DFT results

Crystal	Symmetry	Case	Theory	Remark	Calculated band gap [eV]
Zn4BeSe3Te2	No. 44	-0.5% uniaxial strain along [010]	r2SCAN+SOC	-	1.6
Tl2CaGeSe4	No. 121	on the lattice of CaTl2SiSe4	DFT-HSE06	-	1.3
Ga2AlAg3O6	No. 12	+2% uniaxial strain along [001]	DD-r2SCANH	-	2.8
NiAl4Sn	P4/mmm	-	DFT-PBEsol	-	0.0
Pd2RbCs3Te4	No. 5	-	r2SCAN+D3(BJ)-ATM	-	1.0
SnGaFe	No. 216	-	DFT-HSE06	not the ground state; doubtful	0.0
MoW2Si	No. 131	-	PBEsol+DMFT	-	0.0
HfCuSn	F-43m	on the lattice of HfIrSn	DFT-r2SCAN	-	0.0
LaSc5O9	Cm	-	DFT-HSE06	-	4.8
Al3AgP2Se2	No. 115	-	DFT-HSE06	-	2.2
ZnCd5SeS3Te2	No. 8	-2% biaxial strain in the (010) plane	DFT (LDA)	-	0.4
Ge2SSe2Te	P3m1	-	HISS+SOC	-	0.0
α-carbon monoxide	No. 198	at 1.5 GPa	HSE06+D3	-	7.6
Au5InSb	P4/mmm	-	DFT-HSE06	-	0.0
GaCuMg2Se4	No. 121	+0.8% uniaxial strain along [110]	HLE17	-	1.8
Ag2Cu3Sr	No. 191	-	DFT-HSE06	-	0.0